Computed values

When W$_5$Pt (space group Cmmm, orthorhombic) is calculated with r2SCAN, the B$_0$ is 312 GPa. When Bi3SbO2Te4 (space group Cm) is calculated with MACE-MPA-0+D3(BJ) (machine-learned potential), the B$_0$ is 39 GPa. When SrGeBr6 (space group Fm-3m) is calculated with PET-MAD-S 1.6 (machine-learned potential), the B$_0$ is 21 GPa. We ran PBEsol on AlIr$_2$Sn$_2$ (space group P$\bar{3}$m1, trigonal) and found that its B$_0$ is 161 GPa. When Ca$_2$Co$_4$B$_4$ON (space group Cmmm, orthorhombic) is calculated with PBEsol, the B$_0$ is 199 GPa. When lithium aluminum diselenide (space group P-3m1, No. 164) is calculated with PBEsol, the B$_0$ is 54 GPa. We ran r2SCAN on ilmenite-type MgGeO$_3$ and found that its B$_0$ is 191 GPa. When it is measured, the bulk modulus is 187 GPa (ilmenite, powder, isothermal, K' assumed 4, cubic anvil press XRD). We ran PBEsol on TaRh (space group P4/nmm, tetragonal) and found that its B$_0$ is 238 GPa. When LiSiNO (space group R3m, rhombohedral) is calculated with PBEsol, the B$_0$ is 124 GPa. We ran PET-MAD-S 1.6 (machine-learned potential) on ZrCuIn$_5$ (space group P4/mmm, tetragonal) and found that its B$_0$ is 69 GPa. We ran PET-MAD-S 1.6 (machine-learned potential) on CaSn$_2$Se$_3$ (space group P$\bar{3}$m1, trigonal) and found that its B$_0$ is 52 GPa. We ran PET-OMat-S (machine-learned potential) on Li$_2$ZnSnTe$_4$ (space group I$\bar{4}$2m, tetragonal) and found that its B$_0$ is 26 GPa. When Mg2SnTe3 (space group Immm) is calculated with PET-OMAD-S (machine-learned potential), the B$_0$ is 45 GPa. We ran PBEsol on La$_4$S$_4$TeSe (space group C2/m, monoclinic) and found that its B$_0$ is 49 GPa. When PdCu$_2$Al (space group P4/mmm, tetragonal) is calculated with PET-OMAD-S (machine-learned potential), the B$_0$ is 153 GPa. When TiAg$_2$ (space group P6/mmm, hexagonal) is calculated with PBEsol, the B$_0$ is 130 GPa.